Calculated properties

According to r²SCAN, Ga_i diffusion in C (No. 227) (path: the lowest for long-range travel along one line, charge +1) (remark: a rival form or path lies close; this method missed its lab check) has a ΔP_min, lowest principal value of the transition-state elastic dipole tensor less the orientational average of the ground-state one (P > 0 for expansion) of -39.7 eV, an intermediate principal value of the saddle-point elastic dipole tensor relative to the orientation-averaged ground state (positive = expansive) of -9.4 eV and a largest principal value of the saddle-point elastic dipole tensor relative to the orientationally averaged ground-state dipole tensor (positive for lattice expansion) of 44.8 eV.

According to r²SCAN, Na_i diffusion in hexagonal La2O3 (path: the lowest for long-range travel within one plane, charge +1) (remark: not checked against measurements) has a ΔP_min, lowest principal value of the transition-state elastic dipole tensor less the orientational average of the ground-state one (P > 0 for expansion) of 3.1 eV, an intermediate principal value of the saddle-point elastic dipole tensor relative to the orientation-averaged ground state (positive = expansive) of 6.0 eV and a largest principal value of the saddle-point elastic dipole tensor relative to the orientationally averaged ground-state dipole tensor (positive for lattice expansion) of 16.0 eV.

According to HSE06, Zn migration by the interstitial mechanism in 4H-SiC (P63mc) (path: the lowest for long-range travel within one plane, charge 0) (remark: a rival form or path lies close; not checked against measurements) has a ΔP_min, lowest principal value of the transition-state elastic dipole tensor less the orientational average of the ground-state one (P > 0 for expansion) of -5.2 eV, an intermediate principal value of the saddle-point elastic dipole tensor relative to the orientation-averaged ground state (positive = expansive) of -5.0 eV and a largest principal value of the saddle-point elastic dipole tensor relative to the orientationally averaged ground-state dipole tensor (positive for lattice expansion) of 7.7 eV.

At the r²SCAN level, He_i diffusion in sapphire (Al2O3) (path: the lowest for long-range travel, charge 0) (remark: not checked against measurements) shows a ΔP_min, lowest principal value of the transition-state elastic dipole tensor less the orientational average of the ground-state one (P > 0 for expansion) of -1.9 eV, an intermediate principal value of the saddle-point elastic dipole tensor relative to the orientation-averaged ground state (positive = expansive) of 4.8 eV and a largest principal value of the saddle-point elastic dipole tensor relative to the orientationally averaged ground-state dipole tensor (positive for lattice expansion) of 10.1 eV.

At the HSE06 level, B_i diffusion in argutite (GeO2) (path: the lowest for long-range travel along one line, charge +3) (remark: not checked against measurements) shows a ΔP_min, lowest principal value of the transition-state elastic dipole tensor less the orientational average of the ground-state one (P > 0 for expansion) of -3.3 eV, an intermediate principal value of the saddle-point elastic dipole tensor relative to the orientation-averaged ground state (positive = expansive) of -1.9 eV and a largest principal value of the saddle-point elastic dipole tensor relative to the orientationally averaged ground-state dipole tensor (positive for lattice expansion) of 10.2 eV.

According to PBEsol, La_i diffusion in zinc-blende GaAs (No. 216) (path: the lowest for long-range travel, charge +3) (remark: the same calculation in r2SCAN missed its lab check) has a ΔP_min, lowest principal value of the transition-state elastic dipole tensor less the orientational average of the ground-state one (P > 0 for expansion) of -4.0 eV, an intermediate principal value of the saddle-point elastic dipole tensor relative to the orientation-averaged ground state (positive = expansive) of 4.5 eV and a largest principal value of the saddle-point elastic dipole tensor relative to the orientationally averaged ground-state dipole tensor (positive for lattice expansion) of 4.8 eV.

According to HSE06, F_i diffusion in wurtzite ZnO (path: the lowest for long-range travel within one plane, charge -1) (remark: a rival form or path lies close; not checked against measurements) has a ΔP_min, lowest principal value of the transition-state elastic dipole tensor less the orientational average of the ground-state one (P > 0 for expansion) of -0.2 eV, an intermediate principal value of the saddle-point elastic dipole tensor relative to the orientation-averaged ground state (positive = expansive) of 0.8 eV and a largest principal value of the saddle-point elastic dipole tensor relative to the orientationally averaged ground-state dipole tensor (positive for lattice expansion) of 4.7 eV.

At the r²SCAN level, Cu_i diffusion in zinc-blende ZnS (No. 216) (path: the lowest for long-range travel, charge +1) (remark: not checked against measurements) shows a ΔP_min, lowest principal value of the transition-state elastic dipole tensor less the orientational average of the ground-state one (P > 0 for expansion) of -1.5 eV, an intermediate principal value of the saddle-point elastic dipole tensor relative to the orientation-averaged ground state (positive = expansive) of -0.8 eV and a largest principal value of the saddle-point elastic dipole tensor relative to the orientationally averaged ground-state dipole tensor (positive for lattice expansion) of -0.3 eV.